{"formula": "TiTaN2", "sg": "I4_1/amd", "case": "interstitial Cr diffusion, ordered phase of the alloy", "xc": "optB86b-vdW on r2SCAN geometries", "remark": "not checked against measurements", "migration energy along [100] [eV]": 0.64, "migration barrier in all three dimensions [eV]": 0.65, "highest saddle-point energy along the Cr diffusion path relative to bulk Cr [eV]": 6.85}
{"formula": "reaction Al(N(CH3)2)(dmap)* → Al(dmap)* + N(CH3)2* on Al/Cu-terminated θ-CuAl2(101)", "case": "dmap: 1-dimethylamino-2-propoxide", "xc": "rev-vdW-DF2", "remark": "this method missed its lab check", "E_TS − E_IS, with the adsorbed reactant as initial state [eV]": 0.92}
{"formula": "borophosphosilicate glass with three B and two P to 14 Si (modelled as Si28B6P4O75)", "case": "reaction B-O + H2S → B-SH + H-O of one molecule with one B-O bond, at one 1.37 Å bond picked for a low transition state, with the attacked B bonded to 3 O, and the leaving O to 1 B and 1 Si at an angle of 118° to the bond", "xc": "rev-vdW-DF2 on r2SCAN+rVV10 geometries", "remark": "the same calculation in r2SCAN+rVV10 missed its lab check on reaction energies; the glass is a bond-switching model; the attacked bond doesn't fully break", "product-state energy with the free molecule plus empty glass as the zero of energy (negative = more stable) [eV]": 0.79}
{"formula": "gas-phase protolysis TaH3Cp2 + HBr → TaH2Cp2Br + H2", "xc": "transition-state theory with Eckart tunneling on r2SCAN-D4//ωB97X-D3(BJ)", "remark": "the same calculation in ωB97M-V missed its lab check on rates", "log10 rate constant (cm3 molecule-1 s-1, 100 °C, high-P limit)": -19.6, "log10 rate constant (cm3 molecule-1 s-1, 200 °C, high-P limit)": -18.0, "log10 rate constant (cm3 molecule-1 s-1, 300 °C, high-P limit)": -17.0, "log10 rate constant (cm3 molecule-1 s-1, 400 °C, high-P limit)": -16.2}
{"formula": "hydroxylated α-cristobalite SiO2(101) (single silanols, 4.9 OH/nm²)", "case": "band of the La-O stretch of OH bonded to La (one mode per cell) at the reacting site before the step La-O-H* + HfCl4 → La-O-HfCl3* + HCl (earlier: LaCp3 binds at O-H and loses Cp as CpH, then H2O replaces the grafted group's Cp with OH, releasing CpH (twice)), slab model with a cell area of 1.6 nm²", "xc": "rev-vdW-DF2", "remark": "not checked against measurements; other bonds also changed, which the equation doesn't show; less sure, as it couples to atoms that were held", "surface-normal component of the infrared intensity per cell [km/mol]": 120}
{"formula": "AlN", "case": "Zn-Li pair (ZnAl–LiAl), charge -1, spin 1, about Cs symmetry, nucleus: Al with 4 N at 1.87 to 1.91 Å, 1.91 Å from the atom with the most spin", "xc": "PBEsol on HSE06 geometries", "²⁷Al C_Q [MHz]": 4.30, "spin density integrated over the atom's Voronoi cell [electrons]": 0.002}
{"formula": "bare β-Ga2O3(010)", "case": "C atom (in CH3; bonded to 3 H, and to Ga of the surface) of reacted GaMe3 (split into C2H6Ga (on O) and CH3 (on Ga)), coverage 0.73 per nm²", "xc": "HSE06 ΔSCF on r2SCAN+rVV10 geometries", "remark": "not checked against measurements; the surface is metastable, as it has a lower form; other products may be lower", "C 1s core-level shift (CLS) referenced to C with 3 H and one Ga as bonded neighbors in the free TMGa molecule [eV]": -0.44}
{"formula": "stack of α-In2Se3-type In2S3 (fourfold side up), α-In2Se3-type In2S3 (fourfold side up) and α-In2Se3-type In2S3 (fourfold side down) (bottom to top) in AcBbA BaCcB CaAbC stacking", "case": "stacking written from the bottom layer up, anion sites capitalized", "xc": "optB86b-vdW", "remark": "not checked against measurements; rough, as the gap is nearly or fully closed; this method probably binds layers somewhat too strongly", "areal binding energy per interlayer interface [meV/Å^2]": 19.30}
{"formula": "dissociation of cyclo[C(CH3)CH(SiI2)CHCHCH]* into cyclo[C(CH3)CH(SiI)CHCHCH]* and I* on Sc/Si-terminated ScSi(010) (c < a < b setting)", "xc": "harmonic transition-state theory on optB88-vdW//rev-vdW-DF2", "remark": "the same calculation in rev-vdW-DF2 missed its lab check on barriers; an adsorbate has partly split", "log₁₀(k_−1/s⁻¹), reverse step, per site with θ = 1 for each reacting adsorbate, T = 300 °C": 9.1}
{"formula": "HfO2", "sg": "Pca21", "case": "Mg on Hf's site next to Si on Hf's site, charge -3, spin 1/2, about C1 symmetry, nucleus: O with 3 Hf at 2.04 to 2.14 Å, 2.82 Å from the atom with the most spin", "xc": "r2SCAN on HSE06 geometries", "remark": "the electron may be partly the host's own", "¹⁷O nuclear quadrupole coupling e²Qq/h [MHz]": 1.60, "spin density integrated over the atom's Voronoi cell [electrons]": 0.038}
{"formula": "InAlP2", "sg": "P-4m2", "case": "Cl on P's site, with the pure elements as reservoirs", "xc": "rev-vdW-DF2 with HSE06 band edges", "remark": "not checked against measurements", "defect formation energy at mid-gap [eV]": 0.54, "defect charge state q (E_F at midgap) [e]": 0.00}
{"formula": "aqueous reaction Si(NH2)(OH)2-N(SiH3)2 + H3PO4 + H3O⁺ (Si–N cleavage, silicon nitride cluster model)", "case": "3 additional explicit water molecules, 1 M preassociated etchant, associative pathway", "xc": "ωB97M-V/SMD//B3LYP-D4", "remark": "this method missed its lab check", "electronic energy of the reactant complex relative to the isolated reactants [kJ/mol]": -93.8, "electronic energy of the first transition state (Si-O bond formation) relative to the separated reactants [kJ/mol]": -89.7, "ΔE_el (separated reactants → INT1 adduct) [kJ/mol]": -105.9, "electronic energy of TS2 (2 H transfers) relative to the separated reactants [kJ/mol]": -64.1, "E_elec rel. to isolated reactants (2nd intermediate, adduct) [kJ/mol]": -117.1, "third-step (Si–N bond scission) transition-state electronic energy relative to the reactants at infinite separation [kJ/mol]": -99.6}
{"formula": "β-Si3N4(0001) with 6.0 NH2 and 6.0 NH per nm²", "case": "band of the antisymmetric N-C stretch of CH3 bonded to N (one mode per cell) at the reacting site after the step N-H* + SiMe2(NMe2)2 → N-SiMe2(NMe2)* + HNMe2, 1.5 nm² cell", "xc": "r2SCAN+rVV10", "remark": "not checked against measurements; the product may have lower forms", "surface-normal component of the infrared intensity per cell [km/mol]": 3.9}
{"formula": "H3PO4-promoted Si–N hydrolysis of the silicon nitride model cluster Si(NH2)2F-NH2 in water", "case": "plus 3 explicit H2O, etchant conc. 1 M, proceeding associatively", "xc": "PBE0-D3(BJ)/SMD//B3LYP-D4", "remark": "this method missed its lab check; another of the molecules may react from a side branch more easily; ωB97M-V's Si-N barriers are far below those from measured etch rates", "effective activation Gibbs energy at 25 °C (maximum rise above the lowest preceding minimum, reactants included) [kJ/mol]": 51.0, "lg(k/s⁻¹) per bond from Eyring theory at 25 °C and c(etchant) = 1 mol/L": 3.9}
{"formula": "clean TiN(100)", "case": "N atom (in C6H14N; bonded to 2 C, and to Ti of the surface) of the adsorbed product of the step SiH3* → SiH2* + H* (earlier: SiH3(NiPr2) dissociates at its bond to NiPr2), coverage = 0.86/nm2", "xc": "RPBE ΔSCF on r2SCAN+rVV10 geometries", "remark": "its lab check passed, but had no case like this; the product may have lower forms", "N 1s binding energy (referenced to the Fermi level, calibrated to one measured line) [eV]": 397.59, "binding energy offset of the nitrogen 1s photoemission peak from the substrate's own peak [eV]": 0.37}
{"formula": "2H-WSe2 (P63/mmc) with Re on 3.12% of the W sites (5.0×10²⁰ cm⁻³)", "case": "bulk layered crystal, periodic array of neutral dopants, at the undoped r2SCAN+rVV10 lattice, site symmetry mm2, no spin-orbit coupling", "xc": "LAK on r2SCAN+rVV10 geometries", "remark": "not checked against measurements; another form is close in energy, and other methods may prefer it", "Ω_cell × rms electron–dopant matrix element M_kk′ for k and k′ 1.10 Å⁻¹ apart at 0.02 eV from the band edge [eV Å³]": 28}
{"formula": "abstraction reaction Ta(CH3)3Cl2 + Cl → Ta(CH2)(CH3)2Cl2 + HCl in the gas phase", "xc": "ωB97X-D3(BJ)", "Hirshfeld stockholder charge on the first product's tantalum atom [e]": 0.65, "distance between the newly bonded Cl and H atoms in the second product [Å]": 1.28, "Mayer bond order of the new Cl-H bond in the second product": 0.99, "Hirshfeld atomic charge of Cl in the second reaction product [e]": -0.13}
{"formula": "ordered AlSb0.75As0.25", "sg": "P-43m", "case": "substitutional Mn impurity at the Al site (MnAl), chemically ordered alloy, growth conditions giving the lowest formation energy, Δμ(Mn) = -0.43 eV, Δμ(Al) = -0.3 eV with respect to elemental Mn and Al", "xc": "r2SCAN+rVV10 with HSE06 band edges", "remark": "the defect may not keep this charge in a larger cell; not checked against measurements", "E_f(q = -2, E_F = E_VBM) [eV]": 3.79}
{"formula": "Ge", "case": "O-F pair (O_i–F_i), at the measured lattice, charge -1, Cs symmetry, atom: the defect's F, with 4 Ge and 1 O as neighbours", "xc": "r2SCAN", "remark": "the cell may be too small", "maximum eigenvalue of the atom's 3×3 on-site Hessian block (all other atoms frozen) [eV/Å²]": 3.59, "middle eigenvalue of the on-site force-constant matrix with all other atoms held fixed [eV/Å²]": 3.11, "smallest eigenvalue of the on-site force-constant matrix with all other atoms held fixed [eV/Å²]": 2.17}
{"formula": "NO adsorbed on Mo(110) precovered with 1.7 PhEt per nm²", "case": "1.75 nm² cell, PhEt: ethylbenzene", "xc": "RPBE//rev-vdW-DF2", "remark": "the same calculation in rev-vdW-DF2 missed its lab check on clean surfaces; the search may have missed a lower arrangement of the layer; the clean surface's cell may differ in width", "ΔΔE_ads vs. clean surface (positive = weaker binding) [eV]": 0.00}
{"formula": "GB diffusion of C in bcc W (along the Σ5(210)[001] STGB)", "xc": "PBEsol", "remark": "the same calculation in r2SCAN missed its lab check", "Q ∥ [1-20] (incl. any defect formation) [eV]": 2.04}
{"formula": "4H-SiC", "sg": "P63mc", "case": "S on C's site next to a vacancy of C, on the hexagonal site of C and the quasi-cubic site of C, net spin 1 μB at charge +3 and 0 μB at charge +2", "xc": "DD-r2SCAN + one-dimensional multiphonon theory with HSE06 coupling", "remark": "the pair isn't bound at some charges; the repulsion is overstated; such values missed their lab check badly, and real capture can be far faster", "direct multiphonon hole capture cross-section at 300 K, charge state +2 [cm²]": 1.9e-19}
{"formula": "anatase TiO2 (I41/amd) with Sb on 3.12% of the Ti sites (9.1×10²⁰ cm⁻³)", "case": "periodic array of neutral dopants, at the undoped r2SCAN lattice, no spin-orbit coupling", "xc": "TASK on r2SCAN geometries", "remark": "not checked against measurements", "Fermi energy E_F above the conduction-band minimum (CBM) [eV]": 0.295}
{"formula": "Ti-for-Mo substitution at the commensurate tetragonal MoSi2(110)/β-Si3N4(0001) interface", "case": "areal solute density 1/0.53 nm⁻², commensurate 3:1 surface cells, θ = 29.9°, ε(Si3N4) = 3.1%, 2.8%", "xc": "RPBE", "remark": "not checked against measurements; an idealized interface, with no sites tried inside the Si3N4", "min E_seg vs. substitutional solute in bulk MoSi2 (E_seg < 0: segregation favored) [eV]": -0.39}